DFT results

[r²SCAN] Nb2Re2STe7 [P3m1]: D(E) averaged from about 0.4 eV below to about 0.4 eV above EF = 0.474 states/eV per atom, largest atomic spin magnetic moment = 0.798 μB
[GFN1-xTB (tight binding)] TaW3Se8 [Imm2], +1.5% uniaxial strain along [100]: D(E) averaged from about 0.4 eV below to about 0.4 eV above EF = 0.347 states/eV per atom, strain energy = 2.130 meV per atom, stress along the uniaxial loading direction (positive for tension) = 2.380 GPa
[PBEsol] Eu2Rh2Al8SiGe3 [I4mm]: D(E) averaged from about 0.4 eV below to about 0.4 eV above EF = 0.635 states/eV per atom, spin polarization near the Fermi level = 63.44 %, largest atomic spin magnetic moment = 6.518 μB
[r²SCAN] Hf2MnPt9 [P4/mmm], spins alternating (100) planes: D(E) averaged from about 0.4 eV below to about 0.4 eV above EF = 0.523 states/eV per atom, largest atomic spin magnetic moment = 4.181 μB
[PBEsol] U3ReO12 [Im-3m], +1.5% biaxial strain in the (110) plane (remark: doubtful): D(E) averaged from about 0.4 eV below to about 0.4 eV above EF = 0.938 states/eV per atom, spin polarization near the Fermi level = 12.98 %
[OFR2] Ti2WCN2 [I4mm], at 8 GPa: D(E) averaged from about 0.4 eV below to about 0.4 eV above EF = 0.392 states/eV per atom
[PBEsol] Co2Ni3Pt3Al4 [Pm], at 5 GPa: D(E) averaged from about 0.4 eV below to about 0.4 eV above EF = 0.784 states/eV per atom, spin polarization near the Fermi level = -19.64 %, largest atomic spin magnetic moment = 0.856 μB
[HSE06] WCo4NiSi9 [R3m], -3.6% uniaxial strain along [1-100], other dimensions held: D(E) averaged from about 0.4 eV below to about 0.4 eV above EF = 0.252 states/eV per atom